PBEsol ΔSCF on r2SCAN+rVV10 geometries gives a surface Ta atom (bonded to 5 N, and to Cl of the adsorbate; 0.5 Å below the adsorbate-free surface's top heavy atom; one of 3 alike) beside reacted PCl3 (split into P (on N and Ta) and 3 × Cl (on Ta)) on clean (100) facet of the cubic polymorph of TaN (distorted structure) (adsorption density 0.65 nm⁻²) (remark: its lab check passed, but had no case like this; the thin slab distorts; the surface is metastable, as it has a lower form; the slab is probably too thin, so it may be 0.4 eV off; its calibration, in a metal, may not carry over; other products may be lower) a core-level Ta 4f7/2 binding energy (from the Fermi level, calibrated to one measured line) of 23.93 eV.
r2SCAN ΔSCF on r2SCAN+rVV10 geometries gives a surface Ta atom (bonded to 10 Ta, and to B and Cl of the adsorbate; 0.1 Å above the adsorbate-free surface's top heavy atom; Ta-Ta 2.77 to 3.38 Å, Ta-adsorbate B 2.59 Å, Ta-adsorbate Cl 2.66 Å) beside reacted BCl3 (split into BCl (on Ta) and 2 × Cl (on Ta)) on clean Ta(110) surface (adsorption density 0.81 nm⁻²) (remark: its lab check passed, but had no case like this; other products may be lower) a core-level Ta 4f7/2 binding energy (from the Fermi level, calibrated to one measured line) of 22.13 eV, a core-level Ta 4f7/2 binding-energy shift (relative to the substrate's own line) of 0.57 eV, an initial-state part of the Ta 4f7/2 shift (relative to the substrate's own line) of 0.67 eV and a final-state (screening) part of the Ta 4f7/2 shift (relative to the substrate's own line) of -0.10 eV.